DFT results

According to DFT (r2SCAN), Pb2Pt2O7 (Fd-3m) has a formation energy from the elements of -0.89 eV atom⁻¹. At the DFT (r2SCAN) level, LiCdGa (Pnma) shows a formation energy from the elements of -0.19 eV atom⁻¹. According to DFT (r2SCAN), Pd6ZrO8 (Fm-3m) has a formation energy from the elements of -1.17 eV atom⁻¹. At the DFT (r2SCAN) level, Co3ScO6 (C2/m) shows a formation energy from the elements of -1.92 eV atom⁻¹. At the DFT (r2SCAN) level, La3Cu3BiSb3 (C2) shows a formation energy from the elements of -0.91 eV atom⁻¹. According to DFT (r2SCAN), Gd2AlSbO7 (Imma) has a formation energy from the elements of -3.02 eV atom⁻¹. According to DFT-PBEsol, Ta6Si2O9N2 (P-3m1) has a formation energy from the elements of -2.18 eV atom⁻¹. At the DFT (r2SCAN) level, tetragonal pentavanadium trisilicide shows a formation energy from the elements of -0.62 eV atom⁻¹. When V5Si3 (I4/mcm) is measured, the formation enthalpy is -110.4 kcal/mol (298 K).